zinc-blende GaAs, N dopant on an As site paired with an As vacancy defect (N_As–Vac_As), charge +3, Cs symmetry, local vibrational mode: the 3rd highest of 3 | r2SCAN | ω_harm 405 cm⁻¹ | harmonic vibrational frequency (64-site supercell, single k-point) 400 cm⁻¹ | localised-mode wavenumber in the harmonic approximation for ¹⁵N rather than ¹⁴N on the defect's N site 392 cm⁻¹
hydrogen transfer from cyclo[CH₂CH₂CH₂CH₂CH₂CH₂CH₂CH₂]* to the mixed Al–Cu-terminated η2-CuAl(001) surface (axes b < c < a), giving cyclo[CH₂CH₂CH₂CH₂CH₂CH₂CH₂CH]* + H* | harmonic transition-state theory on rev-vdW-DF2 (remark: this method missed its lab check on barriers) | 200 °C forward rate constant, log10(k/s⁻¹) -1.5 | 300 °C forward rate constant, log10(k/s⁻¹) 0.9 | 400 °C forward rate constant, log10(k/s⁻¹) 2.6 | log10 kb (s⁻¹ per site, unit coverages) at 300 °C 0.5 | log10 of the reactive sticking probability at 300 °C -10.6
amorphous gallium-zinc oxide (1:1 Ga:Zn), O atom (bonded to 1 Ga and 3 Zn; 3.36 Å from the defect) at interstitial H (charge -1; as a hydroxyl; nearest metals Ga at 2.5 Å, Zn at 2.6 Å, Zn at 2.8 Å, Zn at 2.8 Å and Ga at 3.1 Å) | r2SCAN (remark: not checked against measurements; a learned potential made the glass; metals trap two of the electrons; includes a lasting rearrangement of the glass; without the cell's charged background, about 0.2 eV higher per unit of positive charge; with the core hole its sign may differ) | ΔEB(O 1s, initial state) with respect to the pristine-film O average -0.13 eV | initial-state O 1s core-level binding energy shift relative to the same atom in the defect-free structure -0.73 eV
CCCC(CF₂)O adsorbed on Al/Cu-terminated θ-CuAl₂(101) | rev-vdW-DF2 (remark: this method missed its lab check; the surface itself rearranges) | formation energy referenced to gas-phase CH₄, H₂O, HF and H₂ 9.29 eV